1. trigonal Ti2Mo5CrN8 (P3m1, No. 156), under biaxial strain of +3% in the (0001) plane, other dimensions fixed: PET-OMat-S (machine-learned potential) total energy per atom referenced to zero strain 34.30 meV/atom, direction-averaged in-plane stress σ_ip (positive for tension) 17.25 GPa
2. hexagonal TiTa8AlC6 (P-6m2, No. 187), +2.4% isotropic strain within the (0001) plane: MACE-MPA-0 (machine-learned potential) total energy per atom referenced to zero strain 21.97 meV/atom, direction-averaged in-plane stress σ_ip (positive for tension) 10.98 GPa
3. monoclinic In3GaAsSb3 (Cm, No. 8), -0.75% uniaxial deformation along [100]: PBEsol total energy per atom referenced to zero strain 0.434 meV/atom, tension-positive uniaxial stress -0.568 GPa
4. tetragonal In3Ga2P5 (I-4m2, No. 119), +2.4% uniaxial deformation along [100]: PET-MAD-S 1.6 (machine-learned potential) total energy per atom referenced to zero strain 4.213 meV/atom, tension-positive uniaxial stress 2.386 GPa
5. tetragonal MgTe3 (P-42_1m, No. 113), under biaxial strain of -3% in the (001) plane, other dimensions fixed: PBEsol total energy per atom referenced to zero strain 20.83 meV/atom, direction-averaged in-plane stress σ_ip (positive for tension) -3.619 GPa
6. rhombohedral InAlMgO4 (R3m, No. 160), shear strain of +4.5% between the [11-20] and [0001] directions: MACE-MPA-0 (machine-learned potential) total energy per atom referenced to zero strain 5.292 meV/atom, shearing stress 3.254 GPa
7. Sn2Ge3Si3 (Cm), +1.6% uniaxial strain along [001]: r2SCAN+rVV10 total energy per atom referenced to zero strain 1.909 meV/atom, tension-positive uniaxial stress 1.661 GPa
8. tetragonal C3Si (P-4m2, No. 115), -1% isotropic strain within the (001) plane: rSCAN total energy per atom referenced to zero strain 3.326 meV/atom, direction-averaged in-plane stress σ_ip (positive for tension) -6.660 GPa